When Mg5ZnTe2SSe3 [P1] is calculated with r2SCAN, the volumetric mass density is 3.617 g/cm3, the mean nearest-neighbor separation is 2.519 Å, the a-axis lattice constant is 7.356 Å, the b lattice parameter is 7.405 Å, the c-axis length is 8.087 Å and the mean S–neighbor distance (4 nearest neighbors) is 2.452 Å.